DFT results

We ran r2SCAN+rVV10//rev-vdW-DF2 on HCOO adsorbed on Ru(10-15) precovered with 2.4 Me-amd per nm² (1.69 nm² cell, Me-amd: N,N'-dimethylacetamidinate) (remark: the same calculation in rev-vdW-DF2 missed its lab check on clean surfaces) and found that its energy of formation from H2O(g), CH4(g) and H2(g) is 0.65 eV. We ran r2SCAN on interstitial O near the interface of SiO2 on Si(110) (0.9 Å into the amorphous SiO2 from interface 2, bonded to 2 Si at charge 0, Fermi level at the VBM of Si, against O2 molecules) (remark: one site in one model; the defect moves or rebonds away from this site; not checked against measurements) and found that its formation energy (q = 0) is -3.80 eV. We ran RPBE//rev-vdW-DF2 on Hf(HF)(NH)F adsorbed on Hf/N-terminated HfN(100) (remark: the same calculation in rev-vdW-DF2 missed its lab check; some starts fell apart, so it may be short-lived) and found that its ΔEf [Hf(s), HF(g), NH3(g), H2(g) reference] is -2.82 eV. When O interstitial in amorphous In-Zn-O (In:Zn = 1:5) (site that relaxes to a peroxide ion in charge state 0, with one O bonded to two In at 2.16 and 2.21 Å and the second O to two Zn at 1.97 and 2.00 Å, EF = E_CBM, μ referenced to ½O2) is calculated with HSE06 (remark: a learned potential made the glass; not checked against measurements, and a related check on crystals missed; one site in one model; includes a lasting rearrangement of the glass), the defect formation energy, q = -2 is -1.13 eV. We ran rev-vdW-DF2 on SiI2N(CH3)2 on Si/Ti-terminated Ti5Si3(0001) (remark: this method missed its lab check; the program warned about an electronic state; some starts fell apart, so it may be short-lived) and found that its formation energy with respect to gaseous CH4, NH3, SiH4, HI and H2 is -3.62 eV. When interstitial H in amorphous In-Sn oxide (In:Sn = 5:1) (mean over sites, Fermi level at the conduction band minimum, against ½H2) is calculated with DD-PBE0 (remark: a learned potential made the glass; not checked against measurements; some of its traps are shallow in r2SCAN, and may ionise in a larger cell), the defect formation energy, q = -1 is 0.78 eV. When the hydrogen adatom on the (111) face of iridium with a pre-existing C5H5 adlayer of 2.5 rings per nm² (cell cross-section 1.61 nm^2) is calculated with rev-vdW-DF2 (remark: this method missed its lab check on clean surfaces), the formation energy w.r.t. H2 gas is -0.47 eV. We ran rev-vdW-DF2 on atomic C adsorbed on Al-terminated D023-ZrAl3(110) (remark: this method missed its lab check) and found that its formation energy (reference species: CH4(g), H2(g)) is 1.99 eV. We ran HISS on V_Ge near the pseudomorphic Ge/Si(001) interface (0.7 Å into the Ge from interface 1, at a site bonded to 2 Ge + 2 Si, Fermi level at the VBM of Ge, against Ge) (remark: one site in one model; not checked against measurements) and found that its formation energy (q = 0) is 3.37 eV, its formation energy (q = -1) is 3.54 eV and its formation energy (q = -2) is 3.97 eV. We ran rev-vdW-DF2 on Ni(CH3N(CH3)CH2CHN(CH3)CH3)Cl2 on Al-terminated NiAl(100) (remark: this method missed its lab check; some starts fell apart, so it may be short-lived) and found that its formation energy with Ni(s), CH4(g), NH3(g), HCl(g) and H2(g) as reference species is 0.06 eV. We ran RPBE//rev-vdW-DF2 on SiBr2CH3 adsorbed on the (110) facet of tetragonal-phase MoSi2 terminated by molybdenum and silicon (remark: the same calculation in rev-vdW-DF2 missed its lab check) and found that its formation energy referenced to gas-phase CH4, SiH4, HBr and H2 is -1.88 eV. We ran RPBE//rev-vdW-DF2 on SiH2CH3 adsorbed on Si-terminated NbSi2(10-12) precovered with 6.5 Br per nm² (cell cross-section 1.53 nm^2) (remark: the same calculation in rev-vdW-DF2 missed its lab check on clean surfaces; the surface itself rearranges) and found that its energy of formation from CH4(g), SiH4(g) and H2(g) is 1.07 eV and its adsorption energy relative to that on the clean surface (positive = destabilized) is 1.14 eV. We ran HISS on F interstitial in amorphous Ga-Zn-O (Ga:Zn = 1:2) (site where it relaxes to a fluoride ion in the -1 charge state, d(F–Ga) = 1.96 Å, d(F–Zn) = 2.05, 2.42 Å, EF = EC, μ_F = ½E(F2)) (remark: a learned potential made the glass; not checked against measurements; one site in one model) and found that its defect formation energy, q = -1 is -3.85 eV. We ran optB88-vdW//rev-vdW-DF2 on CCHCHCC adsorbed on the mixed aluminum/cobalt-terminated (110) face of CoAl already carrying 13.2 aluminum adatoms per square nanometer (cell cross-section 0.91 nm^2) (remark: the same calculation in rev-vdW-DF2 missed its lab check on clean surfaces) and found that its formation energy (reference species: CH4(g), H2(g)) is 6.44 eV. When interstitial H near the interface of SiO2 on 4H-SiC(1-100) (5.6 Å into the amorphous SiO2 from interface 2, bonded to 1 O at charge +1, bonded to 1 O at charge -1, Fermi level at the VBM of 4H-SiC, against H2 molecules) is calculated with HISS (remark: one site in one model; the H stays a proton, with its electrons on the stack's own atoms; not checked against measurements), the formation energy (q = 0) is 2.27 eV. We ran HSE06+D3(BJ) on V_Mo in the near-interface region of amorphous SiO2 on a MoS2 monolayer (3.1 Å into the monolayer MoS2 from interface 1, at a site bonded to 6 S, Fermi level at the VBM of monolayer MoS2, against bcc Mo) (remark: one site in one model; includes a wider rearrangement of the stack; the carrier is trapped on other atoms nearby; a broken-symmetry spin state; a hybrid's energy for a metal is a doubtful reference; not checked against measurements) and found that its formation energy (q = -1) is 8.90 eV and its formation energy (q = -2) is 10.23 eV.